First-principles data

formula	system	functional	remark	O 1s XPS binding energy shift (initial-state approximation) referenced to the mean of all O sites in the defect-free film [eV]	initial-state contribution to the O 1s binding energy shift, referenced to the same atom with no defect present [eV]
amorphous InGaZnO$_{4}$ generated with a cooling rate of 270 K/ps	O atom (bonded to 1 In and 3 Zn; 2.82 Å from the defect) at interstitial H (charge -1; as H on metal; nearest metals Zn at 1.7 Å, In at 1.9 Å, Ga at 2.9 Å, In at 3.1 Å and Ga at 3.5 Å)	DFT (r2SCAN)	not checked against measurements; a learned potential made the glass; usually not the lowest form at this charge; includes a lasting rearrangement of the glass; without the cell's charged background, about 0.2 eV higher per unit of positive charge; with the core hole its sign may differ	0.00	-0.16
amorphous Ga-Zn-O with Ga:Zn = 5:1	O atom (bonded to 2 Ga and 1 Zn; 2.08 Å from the defect) at interstitial H (charge +1; as a hydroxyl; nearest metals Ga at 2.5 Å, Ga at 2.5 Å, Zn at 2.6 Å, Zn at 2.9 Å and Ga at 3.1 Å)	DFT (r2SCAN)	not checked against measurements; a learned potential made the glass; without the cell's charged background, about 0.2 eV higher per unit of positive charge; with the core hole its sign may differ	0.37	0.27
amorphous phase of In-Ga-Zn-O with 5:1:3 cation stoichiometry	O atom (bonded to 3 In; 2.72 Å from the defect) at interstitial H (charge -1; as a hydroxyl; nearest metals Zn at 2.6 Å, In at 2.6 Å, Zn at 3.0 Å, In at 3.0 Å and In at 3.2 Å)	DFT (r2SCAN)	not checked against measurements; a learned potential made the glass; it may ionize in a larger cell; metals trap two of the electrons, and in HSE06 such forms are almost never as stable as charge +1; includes a lasting rearrangement of the glass; without the cell's charged background, about 0.2 eV higher per unit of positive charge; with the core hole its sign may differ	-0.72	-0.47
amorphous In-Ga-O with In:Ga = 2:1	O atom (bonded to 2 In and 1 Ga; 3.06 Å from the defect) at an O vacancy holding one H (charge +1; as H on metal; the missing O was bonded to 2 In and 1 Ga; nearest metals In at 1.9 Å, In at 2.1 Å, Ga at 2.6 Å, Ga at 3.1 Å and Ga at 3.3 Å)	DFT (r2SCAN)	not checked against measurements; a learned potential made the glass; without the cell's charged background, about 0.2 eV higher per unit of positive charge; with the core hole its sign may differ	-0.30	0.05
amorphous phase of In-Ga-Zn-O with 1:1:4 cation stoichiometry	O atom (bonded to 2 Ga and 2 Zn; 2.75 Å from the defect) at an O vacancy holding one H (charge -1; as H on metal; the missing O was bonded to 2 Ga and 1 Zn; nearest metals Ga at 1.8 Å, Zn at 1.9 Å, Ga at 2.7 Å, Ga at 3.1 Å and Ga at 3.4 Å)	DFT (r2SCAN)	not checked against measurements; a learned potential made the glass; it may ionize in a larger cell; metals trap two of the electrons, and in HSE06 such forms are almost never as stable as charge +1; without the cell's charged background, about 0.2 eV higher per unit of positive charge; with the core hole its sign may differ	0.41	-0.04
amorphous phase of In-Ga-Zn-O with 4:2:3 cation stoichiometry	O atom (of a hydroxyl; neighbours Zn at 1.93 Å (which has 4 O), Zn at 2.20 Å (4 O), In at 2.37 Å (3 O); H at 0.994 Å; 0.99 Å from the defect) at interstitial H (charge -1; as a hydroxyl; nearest metals Zn at 2.5 Å, Zn at 2.5 Å, In at 2.6 Å, In at 2.9 Å and In at 3.0 Å)	DFT (r2SCAN)	not checked against measurements; a learned potential made the glass; it may ionize in a larger cell; metals trap two of the electrons, and in HSE06 such forms are almost never as stable as charge +1; without the cell's charged background, about 0.2 eV higher per unit of positive charge; with the core hole its sign may differ	0.75	1.25
amorphous phase of In-Ga-Zn-O with 2:1:1 cation stoichiometry	O atom (bonded to 1 In and 2 Ga; 3.46 Å from the defect) at an O vacancy (charge 0; the missing O was bonded to 3 In and 1 Ga; nearest metals In at 1.8 Å, Ga at 1.9 Å, In at 2.6 Å, In at 3.4 Å and In at 3.6 Å)	DFT (r2SCAN)	not checked against measurements; a learned potential made the glass; with the core hole its sign may differ	0.25	0.10
In$_{2}$O$_{3}$ in the amorphous state	O atom (bonded to 4 In; 2.87 Å from the defect) at interstitial H (charge +1; as a hydroxyl; nearest metals In at 2.6 Å, In at 2.8 Å, In at 2.9 Å, In at 3.2 Å and In at 3.3 Å)	DFT (r2SCAN)	not checked against measurements; a learned potential made the glass; without the cell's charged background, about 0.2 eV higher per unit of positive charge; with the core hole its sign may differ	0.91	0.12
amorphous phase of In-Ga-Zn-O with 2:1:2 cation stoichiometry	O atom (neighbours In at 2.06 Å (which has 4 O), In at 2.09 Å (5 O), In at 2.25 Å (6 O), In at 2.54 Å (7 O); 2.5 Å from the defect) at an O vacancy holding one H (charge +1; as H on metal; the missing O was bonded to 3 In; nearest metals In at 2.1 Å, In at 2.1 Å, In at 2.6 Å, In at 3.3 Å and Zn at 3.5 Å)	DFT (r2SCAN)	not checked against measurements; a learned potential made the glass; without the cell's charged background, about 0.2 eV higher per unit of positive charge; with the core hole its sign may differ	0.68	0.51